Computed values

Sc3YNa4Se8 (space group R-3m) / DFT-r2SCAN / electron occupation of the 4d subshell per yttrium atom 1.8 / electron occupation of the 3d subshell per scandium atom 1.6 / electron occupation of the 4p subshell per selenium atom 4.9 / mean energy of the filled selenium 4p states measured from the valence band edge -1.96 eV
HgV2Cl4 (space group C2/m) / r²SCAN+U+rVV10 / electron occupation of the 5d subshell per mercury atom 10 / mean energy of the filled mercury 5d states measured from the valence band edge -4.63 eV / electron occupation of the 3d subshell per vanadium atom 3.7 / mean energy of the filled vanadium 3d states measured from the valence band edge -1.43 eV / electron occupation of the 3p subshell per chlorine atom 5.5 / mean energy of the filled chlorine 3p states measured from the valence band edge -4.45 eV
Li2InRhO4 (space group P2/m) / DFT-r2SCAN / electron occupation of the 5s subshell per indium atom 0.6 / mean energy of the filled indium 5s states measured from the valence band edge -6.05 eV / electron occupation of the 5p subshell per indium atom 0.7 / mean energy of the filled indium 5p states measured from the valence band edge -4.92 eV / electron occupation of the 4d subshell per rhodium atom 7.4 / mean energy of the filled rhodium 4d states measured from the valence band edge -2.26 eV
Zn5ZrSc2 (space group I4/mmm) / DFT-r2SCAN / electron occupation of the 3d subshell per scandium atom 2.3 / EF-referenced center of mass of the occupied Sc 3d partial DOS -1.75 eV / electron occupation of the 4d subshell per zirconium atom 4.0 / EF-referenced center of mass of the occupied Zr 4d partial DOS -2.26 eV / electron occupation of the 3d subshell per zinc atom 9.9 / EF-referenced center of mass of the occupied Zn 3d partial DOS -7.63 eV
Pt3YLa2Ge4 (space group P-4m2) / DFT-r2SCAN / electron occupation of the 5d subshell per platinum atom 8.9 / EF-referenced center of mass of the occupied Pt 5d partial DOS -3.74 eV / electron occupation of the 4s subshell per germanium atom 1.4 / EF-referenced center of mass of the occupied Ge 4s partial DOS -8.74 eV / electron occupation of the 4p subshell per germanium atom 2.8 / EF-referenced center of mass of the occupied Ge 4p partial DOS -3.07 eV
C20H14S2 (space group P-1) / r²SCAN+rVV10 / electron occupation of the 2p subshell per carbon atom 3.1 / electron occupation of the 1s subshell per hydrogen atom 0.7 / mean energy of the filled hydrogen 1s states measured from the valence band edge -5.79 eV / electron occupation of the 3p subshell per sulfur atom 4.1 / mean energy of the filled sulfur 3p states measured from the valence band edge -2.31 eV
Ba6Sb2PSe (space group P21/c) / r²SCAN+rVV10 / electron occupation of the 5p subshell per barium atom 6.0 / EF-referenced center of mass of the occupied Ba 5p partial DOS -14.43 eV / electron occupation of the 5s subshell per antimony atom 1.8 / EF-referenced center of mass of the occupied Sb 5s partial DOS -8.77 eV / electron occupation of the 5p subshell per antimony atom 4.9 / EF-referenced center of mass of the occupied Sb 5p partial DOS -1.96 eV
BiCs3O3 (space group P213) / r²SCAN+rVV10 / electron occupation of the 5p subshell per cesium atom 5.9 / mean energy of the filled cesium 5p states measured from the valence band edge -7.49 eV / electron occupation of the 6s subshell per bismuth atom 1.4 / mean energy of the filled bismuth 6s states measured from the valence band edge -8.20 eV / electron occupation of the 6p subshell per bismuth atom 1.8 / mean energy of the filled bismuth 6p states measured from the valence band edge -2.27 eV